Relaxed structures from a DFT study of interstitial H near the interface of amorphous ZrO2 on amorphous Al2O3

They can include metastable forms and reference structures, such as a clean host or a free molecule. Learned potentials proposed many of the starting structures, and made any amorphous part.

A periodic cell (Al52HO158Zr40, charge -1), relaxed in HSE06:
251
Lattice="11 0 0 0 11 0 0 0 23.5601" pbc="T T T"
Al 1.22 1.68 0.056
Zr 10.908 6.593 0.08
Al 3.188 7.227 0.107
O 0.686 4.57 0.156
Zr 4.628 2.243 0.425
O 7.111 7.257 0.446
Zr 1.095 9.67 0.451
O 2.343 0.272 0.639
O 9.705 2.999 0.594
O 3.647 5.508 0.581
Zr 8.179 1.757 0.806
O 10.097 8.347 1.006
Zr 8.02 8.911 1.026
Zr 4.466 10.008 1.068
O 1.617 7.678 1.234
O 4.331 7.815 1.445
O 8.538 10.931 1.502
O 7.318 5.013 1.636
O 0.985 2.104 1.819
O 6.295 9.794 1.752
Zr 5.27 5.814 1.91
O 4.411 1.089 2.021
O 4.949 3.693 1.988
O 10.104 5.898 2.13
Zr 10.98 3.908 2.197
O 0.702 9.898 2.461
O 7.005 1.659 2.641
O 3.291 9.907 2.713
Zr 2.105 0.668 2.829
Zr 10.612 8.126 3.038
O 8.498 8.936 3.103
O 1.548 4.456 3.163
Zr 2.928 7.972 3.24
Zr 8.261 5.389 3.389
O 3.896 6.184 3.391
O 6.628 6.744 3.391
Zr 7.441 10.79 3.396
Zr 5.211 2.429 3.59
O 9.466 3.65 3.593
O 1.206 7.155 3.915
O 9.046 0.734 4.247
O 3.334 1.631 4.158
O 6.933 3.956 4.223
O 9.389 7 4.412
O 1.006 0.784 4.526
O 6.087 9.625 4.474
Zr 2.688 5.018 4.649
O 4.43 3.96 4.695
Zr 7.468 7.98 4.875
Zr 8.339 2.527 5.011
O 10.895 9.006 4.981
O 3.461 8.436 5.124
O 6.445 1.536 5.212
Zr 10.412 10.86 5.541
O 1.85 3.427 5.692
O 7.521 6.015 5.712
O 8.497 9.654 5.678
Zr 2.35 1.434 6.011
Zr 5.851 4.771 5.991
Zr 10.92 7.185 6.039
Zr 4.788 9.473 6.139
O 1.614 5.964 6.166
O 4.144 0.428 6.326
O 10.025 1.979 6.285
O 10.226 5.21 6.309
O 4.165 5.925 6.473
O 7.748 3.519 6.688
O 6.505 8.351 6.656
O 1.3 10.896 6.812
O 4.886 3.284 7.192
Zr 0.752 4.159 7.225
Zr 5.767 1.441 7.419
O 1.117 8.116 7.447
Zr 8.519 5.285 7.523
O 7.795 0.839 7.647
Zr 7.817 9.734 7.574
O 9.931 10.491 7.591
Zr 2.888 6.925 7.684
O 9.409 7.327 7.66
O 1.583 2.349 7.934
O 5.833 10.391 7.925
O 6.448 5.311 7.976
O 3.785 8.754 7.963
Zr 9.575 1.633 8.25
O 10.033 3.753 8.428
O 1.577 5.466 8.545
Zr 0.749 9.889 8.458
O 4.01 1.033 8.927
Zr 5.122 4.242 9.019
O 6.184 2.441 9.21
O 4.112 6.073 9.439
O 0.017 0.75 9.526
O 8.386 9.275 9.477
Zr 4.329 10.067 9.532
O 8.624 5.599 9.554
Zr 2.266 1.792 9.791
O 3.246 3.651 9.779
O 2.208 10.436 9.804
Zr 9.486 7.458 9.897
O 0.077 8.717 10.045
O 8.97 2.191 10.117
O 5.782 8.525 10.166
O 2.313 7.41 10.302
Zr 2.167 5.335 10.485
O 0.857 3.73 10.639
Zr 9.627 4.072 10.605
O 5.845 10.97 10.692
Zr 5.596 1.908 11.083
O 5.611 4.058 11.055
O 10.656 6.073 11.08
Zr 4.482 7.3 11.083
Zr 7.296 9.622 11.178
O 3.678 9.139 11.442
Zr 10.203 0.869 11.46
O 3.698 1.612 11.475
O 8.47 7.862 11.579
Zr 1.572 8.956 11.568
O 1.294 1.445 11.751
O 8.245 0.334 11.908
O 8.255 4.465 12.111
O 10.192 2.75 12.249
O 3.278 5.918 12.194
O 6.189 6.583 12.182
Al 6.54 4.853 12.251
O 10.96 10.115 12.283
Al 0.896 3.185 12.362
Al 2.728 1.214 12.926
O 6.451 2.075 12.908
Al 10.797 6.281 12.851
O 1.152 7.463 13.006
Al 7.578 7.353 13.101
O 6.996 9.106 13.149
O 0.716 4.796 13.193
O 2.11 10.457 13.391
Al 8.1 1.326 13.489
O 2.208 2.885 13.552
O 9.126 6.306 13.658
O 9.821 0.747 13.828
Al 2.772 6.573 13.803
O 4.218 0.642 13.856
O 6.631 4.638 14.007
Al 8.415 4.547 14.097
O 3.565 8.179 14.122
Al 0.313 10.661 14.054
Al 5.617 1.516 14.4
O 8.63 2.812 14.421
Al 3.572 9.998 14.429
O 7.029 0.45 14.689
O 4.404 5.881 14.66
Al 1.522 4.048 14.846
Al 6.867 9.68 14.827
O 6.796 7.331 14.882
O 0.841 1.163 15.082
Al 10.203 2.099 15.071
O 1.967 5.789 15.236
Al 4.924 7.547 15.178
Al 5.427 4.628 15.281
O 10.807 3.807 15.432
O 5.192 9.486 15.411
O 10.802 9.622 15.393
O 5.224 2.842 15.51
O 8.227 9.173 15.835
O 8.406 5.191 15.938
O 3.009 10.704 15.959
Al 8.193 7.3 16.084
Al 2.172 1.27 16.234
O 2.362 3.128 16.174
O 9.969 7.057 16.346
O 9.602 1.202 16.483
Al 10.192 5.138 16.572
Al 9.322 10.404 16.558
Al 0.038 8.431 16.679
O 4.348 7.411 16.842
O 5.857 4.868 17.034
Al 2.191 6.18 16.987
Al 4.337 10.257 17.166
O 5.218 0.738 17.291
Al 5.467 2.401 17.278
O 1.594 7.856 17.342
O 7.212 2.786 17.5
Al 7.639 4.568 17.469
O 0.672 5.397 17.482
O 7.333 7.165 17.66
Al 8.498 1.632 17.76
O 10.376 9.697 17.822
O 8.028 10.947 17.83
O 2.457 1.484 17.941
Al 2.528 3.327 17.965
O 9.518 4.229 18.027
O 3.175 5.141 18.031
Al 5.611 7.639 18.005
O 5.577 9.369 18.227
O 2.968 10.015 18.402
O 4.393 3.144 18.546
Al 4.889 4.959 18.606
Al 2.104 8.605 18.881
Al 6.966 10.168 18.956
O 1.131 3.475 19.122
Al 0.097 4.965 19.163
O 7.57 5.041 19.201
O 9.095 2.015 19.34
O 5.287 6.569 19.338
O 9.736 6.645 19.323
Al 7.992 6.869 19.4
Al 2.703 0.466 19.455
Al 10.706 10.322 19.468
O 7.768 8.787 19.72
O 0.892 0.559 19.812
Al 8.769 3.786 19.77
O 0.616 8.861 19.84
O 1.154 6.17 20.032
O 3.03 7.925 20.178
O 6.723 0.389 20.296
Al 1.01 2.267 20.409
O 5.299 4.427 20.432
Al 10.891 7.35 20.386
O 2.762 1.995 20.451
Al 3.945 3.234 20.633
O 9.503 10.793 20.63
O 10.201 4.239 20.714
O 3.779 10.622 20.745
Al 8.289 1.224 20.768
Al 2.644 6.331 21.002
O 7.814 3.001 21.077
O 7.257 6.896 21.127
Al 5.668 6.075 21.171
O 2.948 4.559 21.383
Al 7.305 8.638 21.431
Al 3.975 8.862 21.395
Al 5.295 0.242 21.454
O 5.041 2.231 21.634
O 5.696 9.327 21.657
Al 6.367 3.438 21.872
O 4.292 6.973 21.94
O 10.395 7.383 22.005
O 0.475 2.48 22.099
H 0.034 9.412 22.38
Al 9.715 10.598 22.402
O 8.518 0.978 22.527
Al 10.298 3.838 22.565
O 6.288 5.051 22.602
O 1.868 6.469 22.624
O 8.374 9.367 22.629
Al 2.442 4.61 23.141
O 9.281 5.285 23.06
O 3.113 9.009 23.051
O 5.086 0.336 23.226
O 10.965 0.329 23.475
O 6.59 2.681 23.538
O 2.766 2.854 23.476
Al 7.656 5.65 23.55

A periodic cell (Al104HO316Zr80, charge +1), relaxed in HSE06:
501
Lattice="11 11 0 -11 11 0 0 0 23.5601" pbc="T T T"
Al 3.266 7.151 0.092
Al 3.291 18.18 0.095
O 0.712 4.509 0.186
O 0.712 15.564 0.206
Zr 0.018 17.592 0.189
Zr 0.034 6.554 0.261
Zr 1.103 9.496 0.379
Zr -6.357 13.262 0.414
Zr 4.639 13.255 0.43
Zr 1.111 20.495 0.407
O -1.397 3.102 0.52
O 3.738 5.428 0.542
O -3.859 7.281 0.494
O 7.104 7.281 0.49
O -8.704 11.172 0.603
O 2.328 11.169 0.613
O -1.403 14.128 0.571
O 3.757 16.457 0.554
Zr -2.851 12.786 0.789
Zr 8.114 12.814 0.795
O -2.17 10.899 0.931
Zr -2.964 8.963 1.031
O -0.94 8.259 1.097
Zr 8.036 8.93 1.053
Zr -6.487 10.015 1.085
Zr 4.459 9.999 1.059
O -0.905 19.316 1.07
O 1.673 7.568 1.296
O 1.668 18.589 1.271
O -6.608 7.805 1.442
O 4.368 7.771 1.433
O 8.561 10.961 1.399
O -3.595 5.003 1.6
O -3.596 16.022 1.601
O 0.86 1.959 1.695
O 6.297 9.814 1.747
O 0.876 12.977 1.696
O -4.621 9.928 1.776
Zr -5.677 5.792 1.924
Zr 5.331 5.804 1.903
O -6.624 12.075 1.988
O 4.347 12.077 2.006
O -5.994 14.66 1.999
O 4.986 14.681 2.007
O -0.809 5.803 2.117
O -0.796 16.891 2.127
Zr 0.005 3.807 2.202
Zr 0.02 14.843 2.187
O 0.727 9.854 2.39
O 0.768 20.827 2.403
O -3.973 12.539 2.545
O 6.95 12.639 2.562
O -7.667 9.883 2.715
O 3.305 9.857 2.718
Zr -8.92 11.596 2.783
Zr 2.095 11.613 2.777
O 1.584 4.35 3.144
Zr -0.408 8.184 3.097
O -2.513 9.046 3.108
O 8.479 8.963 3.112
O 1.604 15.349 3.135
Zr -0.367 19.074 3.081
Zr 2.942 7.919 3.254
Zr 2.964 18.948 3.266
Zr -2.708 5.344 3.387
O 3.898 6.125 3.372
O -4.343 6.713 3.387
O 6.634 6.707 3.383
Zr 7.398 10.802 3.4
Zr -2.721 16.365 3.394
O 3.921 17.16 3.39
O -1.526 3.593 3.582
Zr -3.649 10.774 3.638
Zr -5.784 13.367 3.555
Zr 5.181 13.4 3.597
O -1.5 14.646 3.59
O 1.176 7.187 3.945
O 1.245 18.097 3.907
O -1.905 11.759 4.14
O -7.678 12.569 4.122
O 3.305 12.602 4.133
O 9.028 11.701 4.23
O -4.048 14.904 4.189
O 6.948 14.942 4.218
O -1.643 6.989 4.375
O -1.615 17.976 4.397
O -5.011 9.509 4.479
O 6.089 9.611 4.479
O -10.015 11.737 4.48
O 0.995 11.75 4.483
Zr 2.681 16.002 4.65
Zr 2.726 4.936 4.65
O -6.548 14.868 4.7
O 4.421 14.931 4.704
Zr -3.551 7.935 4.878
Zr 7.465 7.968 4.878
O -0.191 9.007 5.02
Zr -2.623 13.514 4.978
Zr 8.339 13.499 5.023
O -0.087 19.971 4.974
O 3.474 8.373 5.143
O -4.466 12.367 5.055
O 6.463 12.477 5.129
O -7.572 8.4 5.165
Zr 10.397 10.832 5.541
Zr -0.612 10.893 5.521
O -2.643 9.794 5.597
O 1.845 3.373 5.68
O -3.485 5.994 5.717
O 8.522 9.599 5.701
O 1.84 14.408 5.688
O -3.471 16.98 5.688
Zr -0.06 7.15 6.035
Zr -8.655 12.386 5.974
Zr 2.34 12.41 5.984
Zr -5.125 15.722 5.982
Zr 5.841 15.748 6.002
O 1.631 5.915 6.133
Zr 4.783 9.452 6.147
Zr -0.095 18.162 6.083
Zr -6.241 9.427 6.194
O 1.604 16.941 6.176
O -0.981 1.941 6.277
O -0.77 5.192 6.299
O -6.846 11.402 6.33
O 4.139 11.413 6.313
O -1.004 12.939 6.279
O -0.777 16.178 6.302
O 4.172 5.856 6.449
O 4.159 16.901 6.477
O -3.251 3.494 6.69
O -4.477 8.32 6.667
O 6.502 8.328 6.651
O -3.269 14.483 6.656
O -9.715 10.864 6.785
O 1.272 10.888 6.79
Zr 0.759 4.128 7.222
O -6.082 14.244 7.199
O 4.89 14.258 7.196
Zr 0.751 15.132 7.235
O 1.129 8.087 7.422
Zr -2.481 5.273 7.518
Zr -5.275 12.399 7.526
Zr 5.741 12.412 7.457
Zr -2.477 16.245 7.525
O 1.106 19.101 7.463
Zr 2.904 6.896 7.644
O -1.602 7.327 7.628
Zr -3.193 9.722 7.573
Zr 7.81 9.717 7.584
O -1.1 10.461 7.565
O 9.922 10.483 7.601
O 7.775 11.822 7.636
O -3.242 11.824 7.699
Zr 2.87 17.899 7.695
O -1.586 18.283 7.663
O 1.59 2.317 7.926
O 5.821 10.359 7.927
O 1.572 13.322 7.933
O -4.556 5.282 7.979
O -7.23 8.726 7.992
O 3.788 8.723 7.956
O -5.178 10.335 7.956
O -4.543 16.289 7.958
Zr -1.442 1.624 8.254
Zr -1.448 12.61 8.269
O -0.959 3.737 8.423
Zr 0.732 9.865 8.438
O -0.987 14.723 8.419
O 1.58 5.457 8.523
Zr 0.74 20.887 8.464
O 1.563 16.445 8.551
O -6.964 12.014 8.938
O 4.007 12.004 8.914
Zr -5.87 15.243 9.025
Zr 5.117 15.222 9.031
O -4.812 13.439 9.248
O 6.171 13.416 9.224
O 4.117 6.067 9.436
O 4.104 17.049 9.45
O 0.009 0.751 9.528
O -2.378 5.592 9.542
O -2.63 9.259 9.478
O 8.376 9.251 9.478
Zr 4.321 10.036 9.537
O -0.011 11.71 9.521
Zr -6.682 10.04 9.569
O -2.384 16.573 9.557
O 3.251 3.639 9.738
O -8.798 10.444 9.801
O 2.196 10.413 9.782
Zr -8.748 12.79 9.793
Zr 2.27 12.769 9.788
O 3.233 14.628 9.779
Zr -1.531 7.449 9.905
Zr -1.527 18.434 9.911
O 0.069 8.697 10.031
O 0.064 19.712 10.045
O -2.044 2.187 10.117
O -2.037 13.176 10.131
O -5.234 8.514 10.188
O 5.778 8.504 10.181
O 2.306 7.393 10.314
O 2.294 18.391 10.295
Zr 2.185 5.324 10.462
Zr 2.156 16.317 10.49
Zr -1.384 4.071 10.614
O 0.831 14.73 10.649
Zr -1.391 15.059 10.627
O 0.869 3.737 10.654
O -5.171 10.965 10.717
O 5.845 10.953 10.681
O -0.382 6.063 11.103
Zr -6.53 7.276 11.091
Zr 4.48 7.285 11.101
Zr -5.415 12.906 11.106
Zr 5.604 12.886 11.104
O 5.602 15.035 11.065
O -5.405 15.058 11.069
O -0.367 17.067 11.097
Zr -3.712 9.618 11.182
Zr 7.295 9.614 11.187
O -7.351 9.12 11.449
O 3.67 9.127 11.44
Zr -0.802 0.87 11.466
Zr -0.794 11.849 11.466
O -7.323 12.638 11.465
O 3.704 12.582 11.474
O -2.545 7.857 11.591
Zr 1.569 8.94 11.561
O -2.545 18.848 11.587
Zr 1.55 19.937 11.566
O 1.284 1.45 11.759
O 1.297 12.439 11.751
O -2.752 11.314 11.928
O 8.24 11.332 11.927
O -2.751 4.467 12.126
O -2.755 15.457 12.142
O -0.814 2.756 12.243
O 3.257 5.898 12.199
O -4.832 6.552 12.19
O 6.174 6.56 12.213
O 3.252 16.915 12.199
Al -4.471 4.823 12.271
O -0.028 10.106 12.291
O -0.814 13.727 12.265
Al -4.477 15.828 12.288
O -0.034 21.119 12.291
Al 0.89 3.193 12.379
Al 0.889 14.178 12.369
Al -0.226 6.278 12.868
Al -8.276 12.224 12.922
Al 2.732 12.216 12.939
O -4.519 13.099 12.908
O 6.463 13.093 12.926
Al -0.225 17.274 12.867
O 1.132 7.456 13.011
O 1.134 18.458 13.012
Al -3.451 7.336 13.098
O -4.068 9.078 13.138
Al -3.437 18.345 13.113
O 0.684 4.792 13.244
O 6.979 9.097 13.152
O 0.685 15.785 13.215
O -8.89 10.485 13.432
O 2.124 10.454 13.417
Al -2.875 12.33 13.499
Al 8.111 12.334 13.506
O 2.223 13.906 13.541
O 2.2 2.887 13.572
O -1.904 6.311 13.692
O -1.891 17.307 13.682
Al 2.74 6.573 13.797
O -6.741 11.64 13.791
O -1.172 11.733 13.846
O 9.836 11.767 13.836
Al 2.742 17.585 13.798
O 4.228 11.649 13.87
O -4.375 4.621 14.036
O -4.387 15.582 14.048
Al -2.592 4.554 14.129
O -7.443 8.19 14.12
O 3.55 8.164 14.126
Al 0.335 10.667 14.057
Al -2.595 15.544 14.131
Al 0.315 21.675 14.064
O -2.348 2.825 14.437
Al -7.404 10.021 14.419
Al -5.365 12.525 14.369
Al 5.622 12.531 14.405
O -2.348 13.809 14.449
Al 3.583 10.002 14.464
O 4.381 16.859 14.641
O 4.395 5.832 14.669
O -3.974 11.454 14.691
O 7.024 11.459 14.707
Al -4.158 9.686 14.794
Al 6.834 9.684 14.821
Al 1.523 15.066 14.846
Al 1.526 4.09 14.864
O -4.234 7.295 14.896
O 6.772 7.31 14.893
O 0.873 12.196 15.043
O 0.837 1.177 15.126
Al -0.785 2.116 15.095
Al -0.767 13.108 15.07
Al -6.096 7.526 15.153
Al 4.901 7.514 15.168
O 1.946 16.816 15.241
O 1.967 5.834 15.265
Al -5.595 15.579 15.321
Al 5.403 15.621 15.291
O -5.814 9.493 15.429
O 5.173 9.459 15.412
O -0.167 9.659 15.429
O -0.216 20.638 15.392
O -0.164 3.813 15.516
O -0.176 14.822 15.49
O -5.756 13.742 15.608
O 5.239 13.825 15.567
O -2.784 9.162 15.753
O 8.198 9.18 15.822
O -7.875 10.838 15.95
O -2.575 5.168 15.998
O 3.034 10.771 15.995
O -2.582 16.195 15.96
Al -2.802 7.305 16.053
Al -2.834 18.322 16.088
O 2.405 3.179 16.172
Al -8.809 12.34 16.225
O 2.374 14.16 16.182
O -1.026 7.013 16.328
Al 2.142 12.313 16.257
O -1.066 18.09 16.391
Al -1.699 10.39 16.51
Al 9.283 10.418 16.534
O -1.299 12.185 16.489
O 9.575 12.217 16.484
Al -0.729 5.174 16.62
Al 0.019 8.396 16.648
Al -0.786 16.187 16.595
Al 0.015 19.461 16.687
O 4.25 7.326 16.834
O -6.717 7.357 16.805
Al 2.339 6.296 17.002
Al 2.217 17.254 16.973
O -5.143 15.869 17.057
O 5.827 15.912 17.058
Al -6.693 10.273 17.197
Al 4.247 10.345 17.275
Al 5.469 13.419 17.338
O 1.591 18.926 17.333
O 1.582 7.941 17.37
Al -5.446 13.348 17.375
Al -3.412 4.668 17.496
O 0.77 5.506 17.538
O 5.24 11.752 17.484
O -3.715 13.82 17.528
Al -3.362 15.632 17.491
O 0.668 16.532 17.529
O 7.22 13.87 17.569
O -3.655 7.192 17.67
O -5.611 11.641 17.663
Al 8.459 12.641 17.744
Al -2.392 12.673 17.742
O -3.705 18.194 17.662
O -0.941 9.4 17.769
O -2.988 11.028 17.753
O 7.964 10.972 17.799
O -0.682 20.717 17.81
Al -5.434 7.6 17.949
O -8.45 12.521 17.925
Al 2.605 3.36 17.951
Al 5.546 7.63 17.986
O 2.344 12.534 17.98
Al 2.476 14.374 17.977
O 3.134 16.174 18.039
O 3.206 5.15 18.092
O -1.447 15.37 18.103
O -1.319 4.413 18.175
O -5.519 9.299 18.201
O 5.459 9.352 18.217
O -8.072 10.054 18.382
O 2.877 10.112 18.474
Al 4.921 4.965 18.644
O -6.556 14.137 18.58
O 4.356 14.173 18.566
Al 4.817 15.979 18.6
Al -4.337 10.499 18.728
Al 1.928 8.752 18.924
Al 6.838 10.232 18.893
Al 2.084 19.644 18.885
O 1.229 3.466 19.129
O 1.13 14.615 19.149
Al 0.254 4.915 19.173
O -3.309 5.16 19.235
O -3.426 16.128 19.216
Al 0.095 16.099 19.212
O -1.885 2.047 19.297
O -5.751 6.567 19.303
O -1.845 13.068 19.328
O 5.25 6.6 19.352
Al -3.076 6.96 19.419
Al -8.332 11.495 19.441
Al -3.035 17.963 19.434
Al -0.339 21.389 19.417
Al -1.398 9.365 19.471
Al 2.56 11.541 19.534
O -3.286 9.138 19.586
O 7.638 8.855 19.685
O -10.155 11.631 19.73
O -1.294 17.815 19.66
Al -2.159 3.821 19.763
O 0.461 9.055 19.839
Al -2.216 14.842 19.767
O 0.623 19.979 19.834
O -1.457 7.494 19.878
O 0.798 11.767 19.996
O 0.986 6.219 20.194
O 2.847 7.973 20.223
H 0.012 11.242 20.241
O 1.093 17.256 20.184
O 3.006 18.941 20.182
O 6.656 11.424 20.273
O -4.369 11.507 20.258
Al 1.003 2.276 20.424
O 5.32 15.454 20.423
O -8.253 12.98 20.485
O 2.709 13.082 20.47
Al 0.957 13.482 20.485
O -5.724 15.458 20.458
O -1.53 10.748 20.64
O 9.428 10.805 20.576
Al -7.071 14.235 20.615
Al 3.956 14.251 20.603
Al -0.041 18.551 20.614
O -0.732 4.229 20.737
O -7.293 10.647 20.742
Al -2.748 12.279 20.666
Al 8.224 12.278 20.698
Al 0.065 7.612 20.751
O 3.67 10.676 20.809
O -0.767 15.206 20.76
Al 2.622 6.319 21.015
O -3.882 7.121 21.006
O 7.802 14.045 21.001
O -3.266 14.057 20.953
Al 2.655 17.341 21.033
Al -5.332 6.119 21.143
O -3.784 17.973 21.15
Al 5.665 6.103 21.171
O 2.902 4.534 21.345
Al -3.788 8.84 21.293
Al 7.198 8.71 21.391
Al -7.069 8.905 21.388
Al 3.883 8.903 21.385
Al -5.777 11.317 21.441
O 2.967 15.565 21.374
Al 5.228 11.293 21.451
O -5.376 9.429 21.643
O 5.043 13.254 21.609
O 5.6 9.371 21.655
O -5.991 13.267 21.651
Al -4.646 14.478 21.846
Al 6.371 14.495 21.825
O -6.702 6.987 21.933
O 4.253 6.971 21.901
O 0.444 2.417 22.12
O 0.461 13.513 22.198
Al 9.489 10.646 22.329
O 0.016 19.058 22.312
O 0.143 8.11 22.432
O -2.522 12.175 22.406
O -4.542 5.135 22.499
O -2.653 9.296 22.534
Al -1.559 10.718 22.521
O 8.431 12.04 22.477
Al -0.657 3.871 22.573
O 8.346 9.321 22.588
Al -0.687 14.888 22.608
O -4.646 16.092 22.583
O 1.912 6.346 22.681
O 1.934 17.38 22.688
O -1.578 5.53 22.942
O 0.119 11.001 23.036
O -1.609 16.517 22.965
Al 2.468 4.558 23.135
O 3.092 8.945 23.074
O -7.889 8.963 23.062
Al 2.478 15.581 23.15
O 0.028 21.954 23.088
O -5.941 11.357 23.223
O 5.09 11.36 23.235
Al 1.26 1.56 23.526
O 2.757 2.792 23.46
Al -3.248 5.723 23.547
Al 1.264 12.549 23.523
O -4.414 13.715 23.503
O 2.777 13.813 23.473
O 6.565 13.759 23.495
Al -3.286 16.722 23.524
